Calculated properties

Calculations on HfS₆Sn₂ [P3̄m1, trigonal] with r2SCAN+rVV10 yield an effective hole mass m_h* along the direction of largest mass of 1.89 m0, a separation ΔE between the top valence band and the next lower band at the hole band edge of 0.46 eV, a closest approach in energy of the next band to the lowest conduction band in the vicinity of the CBM of 0.12 eV and a smallest energy separation to the next band among states near the valence band maximum of 0.00 eV.
With DFT (r2SCAN), we obtain for K2AgAsCl6 [Fm-3m] an effective hole mass m_h* along the direction of largest mass of 0.432 m0, a separation ΔE between the top valence band and the next lower band at the hole band edge of 1.12 eV, a heaviest directional mass among electrons and holes of 0.43 m0 and a larger of the electron and hole density-of-states effective masses of 1.16 m0.
With DFT (r2SCAN), we obtain for half-Heusler LiMgSb [F4̄3m, cubic] an effective hole mass m_h* along the direction of largest mass of 0.48 m0, a separation ΔE between the top valence band and the next lower band at the hole band edge of 0.00 eV, a closest approach in energy of the next band to the lowest conduction band in the vicinity of the CBM of 0.91 eV, a smallest energy separation to the next band among states near the valence band maximum of 0.00 eV and a r2SCAN max(m_e*, m_h*) over all directions of 0.48 m0.
With r2SCAN+D4, we obtain for As₃BiCd₂Cl₄ [Pm, monoclinic] (remark: or more) an effective hole mass m_h* along the direction of largest mass of 50 m0.
Calculations on orthorhombic distrontium germanide with r2SCAN+rVV10 yield an effective hole mass m_h* along the direction of largest mass of 2.65 m0, a separation ΔE between the top valence band and the next lower band at the hole band edge of 0.01 eV, a closest approach in energy of the next band to the lowest conduction band in the vicinity of the CBM of 0.35 eV, a smallest energy separation to the next band among states near the valence band maximum of 0.00 eV and a heaviest directional mass among electrons and holes of 2.65 m0.
Calculations on BaPbS₂ [P4/mmm, tetragonal] with r2SCAN+rVV10 yield an effective hole mass m_h* along the direction of largest mass of 0.27 m0, a separation ΔE between the top valence band and the next lower band at the hole band edge of 1.07 eV, a closest approach in energy of the next band to the lowest conduction band in the vicinity of the CBM of 0.40 eV, a smallest energy separation to the next band among states near the valence band maximum of 0.97 eV, an energy of the lowest opposite-spin conduction state above the conduction band minimum of 0.00 eV and a magnitude of the exchange splitting of the valence band edge of 0.00 eV.
Calculations on CuLuPbSe₃ [Cmcm, orthorhombic] with DFT (r2SCAN) yield an effective hole mass m_h* along the direction of largest mass of 2.006 m0 and a separation ΔE between the top valence band and the next lower band at the hole band edge of 0.17 eV.
With DFT (r2SCAN), we obtain for Bi₂O₄Zn [I222, orthorhombic] (remark: or more) an effective hole mass m_h* along the direction of largest mass of 50 m0.